Simulation summary

Q: What does r2SCAN, initial state alone give for LaAuCd (P-62m) (element: Au)?
A: The average Au 4f7/2 binding energy in the initial-state approximation is 84.77 eV and the range of initial-state Au 4f7/2 binding energies across sites is 0.31 eV.